1. low-density amorphous InGaZnO₄ (5.53 g/cm³), In atom (neighbours O at 2.04, 2.07, 2.15 and 2.16 Å; nearest metal Ga at 3.10 Å; 2.19 Å from the defect) at an O vacancy (charge +1; the missing O was bonded to 2 In and 1 Ga; nearest metals In at 2.0 Å, In at 2.2 Å, Ga at 2.8 Å, Zn at 3.8 Å and Zn at 4.0 Å): LAK on r2SCAN geometries (remark: a learned potential made the glass; this form is never the stable one in HSE06) integrated s spin density within the atom's PAW sphere 0.021 electrons, p-electron spin moment of the atom within its PAW sphere 0.026 electrons, atomic d spin population ρ_d within the PAW radius 0.012 electrons